Computed values

Within LDA, a SnS2-supported ZrSSe layer (S-Zr-Se upward) in AbC AcB registry (registry given bottom first, anions in caps, strained to a shared lattice constant a) (remark: not checked against measurements) is found to have a valence band edge E_v relative to the vacuum above the top surface of -5.891 eV and a conduction band minimum relative to the top vacuum level of -5.630 eV.

a bilayer of WSSe (S-W-Se from the bottom) on WSSe (Se-W-S from the bottom) in AbA BcB stacking (at +4% biaxial strain, sites lettered from the bottom, anions in capitals) was studied in rev-vdW-DF2 with spin-orbit coupling (remark: not checked against measurements), where its energy of the valence band top at the Gamma point measured from the vacuum level above equals -4.643 eV, its VBM weight on layer 1 from the bottom equals 45 %, its VBM weight on layer 2 from the bottom equals 55 %, its vacuum-aligned CBM at K (top-side vacuum reference) equals -4.292 eV, its layer 1 contribution to the CBM (layers counted from the bottom) equals 98 % and its layer 2 contribution to the CBM (layers counted from the bottom) equals 2 %.

bilayer ZnBr2 of CdI2 type with parallel layers in AbC/BcA stacking (stacking sequence read from the bottom up, capital letters denote anions) was studied in r2SCAN+rVV10 (remark: not checked against measurements), where its valence band edge relative to the vacuum level above the top surface (at 0.24 of the distance from Γ to M) equals -7.322 eV, its VBM weight on layer 1 from the bottom equals 50 %, its VBM weight on layer 2 from the bottom equals 50 %, its conduction band edge at M with respect to the vacuum level above the slab equals -3.478 eV, its layer 1 contribution to the CBM (layers counted from the bottom) equals 50 % and its layer 2 contribution to the CBM (layers counted from the bottom) equals 50 %.

Within LDA, a bilayer of HfSSe (S-Hf-Se from the bottom) on HfSe2 in AbC BcA stacking (sites lettered from the bottom, anions in capitals, strained to a common lattice) (remark: not checked against measurements; rough, as the gap is nearly or fully closed) is found to have a valence band edge E_v relative to the vacuum above the top surface of -5.570 eV and a conduction band minimum relative to the top vacuum level of -5.506 eV.

an AbC BcA-stacked parallel bilayer of CdI2-structured ZnCl2 on PtS2 (registry given bottom first, anions in caps, strained to a shared lattice constant a) was studied in optB86b-vdW (remark: not checked against measurements), where its valence band edge E_v relative to the vacuum above the top surface equals -6.352 eV and its conduction band minimum relative to the top vacuum level equals -4.599 eV.

a SnSSe (Se-Sn-S from the bottom) on SnSe2 bilayer in AbC BcA stacking (registry given bottom first, anions in caps, strained to a shared lattice constant a) was studied in rev-vdW-DF2 (remark: not checked against measurements), where its valence band edge E_v relative to the vacuum above the top surface equals -6.383 eV and its conduction band minimum relative to the top vacuum level equals -5.971 eV.

Within rev-vdW-DF2, a bilayer of GaSe-type GaInS2 (S-In-Ga-S from the bottom) on GaSe in AbbA BaaB stacking (sites lettered from the bottom, anions in capitals, strained to a common lattice) (remark: not checked against measurements) is found to have a valence band edge E_v relative to the vacuum above the top surface of -5.675 eV and a conduction band minimum relative to the top vacuum level of -4.613 eV.

a bilayer of GaSe-type In2SSe (S-In-In-Se from the bottom) in AbbA CaaC stacking (stacking sequence read from the bottom up, capital letters denote anions) was studied in rev-vdW-DF2 with spin-orbit coupling (remark: not checked against measurements), where its valence-band maximum (VBM) energy referenced to the upper vacuum level, at a fraction 0.19 of the path from Γ to K equals -5.845 eV, its VBM weight on layer 1 from the bottom equals 60 %, its VBM weight on layer 2 from the bottom equals 40 %, its E_CBM(Γ) − E_vac (top side) equals -4.785 eV, its layer 1 contribution to the CBM (layers counted from the bottom) equals 38 % and its layer 2 contribution to the CBM (layers counted from the bottom) equals 62 %.